compound; space group; system; functional; remark; result
clean Rh(111); -; Cl atom (bonded to 3 Rh of the surface) of reacted BCl3 (split into BCl2 (on Rh) and Cl (on Rh)), coverage 1.01 × 10¹⁴ cm⁻²; r²SCAN on r²SCAN+rVV10 geometries; other products may be lower; "initial-state Bader charge of Cl (no core hole) -0.40 e; Bader charge on Cl in the core-hole state, including the charge of the hole -0.01 e; Bader electron gain ΔN of the adsorbate in response to core ionization (overestimates the transferred charge) 0.65"
α-cristobalite-type SiO2(101) with a surface chlorine concentration of 4.9 × 10¹⁸ atoms m⁻²; -; "surface O atom (bonded to 2 Si; 1.9 Å below the surface's top heavy atom; one of 4 alike)"; PBEsol ΔSCF on r²SCAN+rVV10 geometries; its lab check passed, but had no case like this; "oxygen 1s ionisation energy referred to the vacuum level and calibrated against one measured line 538.46 eV; XPS chemical shift of O 1s from the substrate component 0.06 eV"
gas-phase reaction SnCl2(OiPr)2 → SnCl2(OiPr) + OiPr; -; -; a collision-limit estimate on PBE0-D3(BJ); not checked against measurements; "log10 of the upper limit to the high-pressure-limit rate constant (s⁻¹) at 200 °C -11.2; log10 of the upper limit to the high-pressure-limit rate constant (s⁻¹) at 300 °C -5.6; log10 of the upper limit to the high-pressure-limit rate constant (s⁻¹) at 400 °C -1.7"
beta-trisilicon tetranitride; -; native N interstitial, charge 0, spin 1/2, about Cs symmetry, nucleus: Si with 5 N at 1.74 to 1.83 Å, 1.83 Å from the atom with the most spin; DFT-HSE06; -; "Voronoi spin population of the atom -0.001 electrons; atomic s spin population ρ_s (PAW sphere) -0.001 electrons; PAW-sphere p spin population of the atom -0.004 electrons; d-projected spin magnetization within the atom's PAW sphere -0.002 electrons"
corundum-type gallium sesquioxide; -; Cl at an interstitial site; DD-RSH-CAM; "a lower state may be missing; a further charge may be stable; this method missed its lab check"; highest thermodynamically stable charge state 5 e
reaction Cu(iPr-amd)* → Cu* + iPr-amd* on Al-terminated θ-CuAl2(001); -; iPr-amd: N,N'-diisopropylacetamidinate; optB88-vdW//rev-vdW-DF2; "this method puts whole depositions too far uphill; the surface itself rearranges"; ΔE_rxn (species adsorbed separately) -0.16 eV
amorphous HfO2 with 6.7 OH per nm²; -; reaction OH* + PhSH → SPh* + H2O (PhSH = benzenethiol), 1.19 nm² cell; r²SCAN+rVV10; "not checked against measurements; one patch of a glass that a learned potential made"; "adsorbed-product state energy with respect to the isolated reactants -1.02 eV; reaction energy between isolated reactants and isolated products 0.80 eV; reaction energy including product desorption, relative to the separated reactants, with the surface annealed 0.54 eV; desorption energy E_des of the gas-phase product 1.83 eV"
low-density a-InGaZnO4 (ρ = 5.24 g/cm³); -; "H atom (neighbours Zn at 1.57 Å (which has 2 O), In at 2.26 Å (5 O); nearest O at 2.68 and 2.80 Å) at an O vacancy holding two H (charge 0; as two H on metals; the missing O was bonded to 1 In, 1 Ga and 1 Zn; nearest metals Ga at 1.7 Å, Zn at 1.8 Å, In at 2.7 Å, Zn at 2.8 Å and In at 3.5 Å)"; LAK on r²SCAN geometries; "such values missed their lab check, which had only other elements; a learned potential made the glass"; "²H NMR quadrupolar coupling parameter C_Q 0.078 MHz; quadrupole asymmetry parameter η 0.09"
decomposition of adsorbed SiH2OC(CH3)(CHC(CH3)(O)) to adsorbed SiHOC(CH3)(CHC(CH3)(O)) and an adsorbed hydrogen atom on the silicon-terminated (011) surface of IrSi (indexed with b < a < c); -; -; rev-vdW-DF2; not checked against measurements; ΔE_rxn (species adsorbed separately) -0.23 eV
ordinary Ge–Ge bond in the vicinity of the interface of nitrided GeO2 with (001) germanium; -; 1.1 Å into the Ge from interface 2, total charge 0, reaction: among the atoms of Ge-Ge + H2O, a step that breaks Ge-Ge and O-H and forms Ge-H and Ge-H; DFT-HSE06; "one path at one site in one model; not checked against measurements"; "E_IS relative to neutral site + H2O(g) 0.24 eV; E_FS − E(site⁰) − E(H2O, gas) 1.29 eV"
In-Ga-Zn oxide (amorphous, 1:3:2 metal atomic ratio); -; "O atom (bonded to 2 Ga and 1 Zn; 3.75 Å from the defect) at interstitial H (charge -1; as a hydroxyl; nearest metals Zn at 2.6 Å, In at 2.6 Å, In at 2.7 Å, Ga at 3.0 Å and Ga at 3.1 Å)"; HSE06 on r²SCAN geometries; "such values missed their lab check; a learned potential made the glass; metals trap two of the electrons, and in HSE06 such forms are almost never as stable as charge +1"; NQCC C_Q for ¹⁷O -3.49 MHz
perovskite SrTiO3 with 1 Zr for Ti in 4 formula units; -; (001) film at 0% biaxial strain, space group P1, pseudocubic axes a ≤ b, single domain at 0 K and fixed strain; DFT-PBEsol; "the same calculation in r2SCAN+rVV10 missed its lab check; for one orientation of the dopants; the cell is polar, so this may be a frozen ferroelectric's response; omits the quantum motion that keeps real SrTiO3 non-polar"; "out-of-plane dielectric constant between fields of ±1 MV/cm 52.1; out-of-plane induced polarization at 1 MV/cm (stiffer sense) 4.15 μC cm⁻²; out-of-plane W_st at 1 MV/cm (stiffer field polarity) 2.03 J/cm³"
freestanding (100)-oriented Hf0.5Zr0.5O2 thin film 6 cation layers thick, cut from the ferroelectric orthorhombic Pca2_1 phase; -; polar axis c, Hf and Zr in alternate planes, 1×2 cell, bare, doped with 1 Si for Hf per 51 Å² cell, dopants in the second cation layer at the face with the lower vacuum level before doping; one-shot HSE06 on r²SCAN+rVV10 orbitals and geometries; "the same calculation in r2SCAN+rVV10 missed its lab check; the doped film is only metastable; includes the doped film's leaving its phase with the dopants in the middle"; Si segregation energy relative to the slab centre (negative if favourable) 0.262 eV per Si
disilicon dinitride oxide (Si2N2O); Cmc2_1, #36; substitutional Cu impurity at the Si site, charge +1, spin 2, about C1 symmetry, nucleus: Si with 1 O at 1.61 Å and 3 N at 1.71 to 1.74 Å, 3.19 Å from the atom with the most spin; DFT-HSE06; the isotropic part lacks core polarization; "weakest principal silicon-29 hyperfine coupling 7.79 MHz; ²⁹Si principal hyperfine coupling constant (intermediate in magnitude) 8.04 MHz; silicon-29 hyperfine interaction along the principal axis of strongest coupling 8.29 MHz"
inward diffusion of H at the Sc-terminated ScSi(010) surface; -; axes c < a < b, 1.7 H atoms/nm², from its most stable site up to 2.15 Å deep to that 2.15 to 4.3 Å deep, no tunneling; rev-vdW-DF2 + harmonic transition-state theory; "not checked against measurements; run without spin, though it may be magnetic"; "log₁₀(k/s⁻¹) at 200 °C 10.1; log₁₀(k/s⁻¹) at 300 °C 10.6; log₁₀(k/s⁻¹) at 400 °C 11.0"
diamond (carbon); -; complex formed by a substitutional Sn atom and H at an interstitial site, charge +1, atom: C with 4 C at 1.54 to 1.55 Å and 1 Sn at 2.57 Å, 1.8 Å from the defect; HSE06 ΔSCF on r²SCAN geometries; such values missed their lab check; ΔE_B(C 1s) relative to the perfect crystal 1.49 eV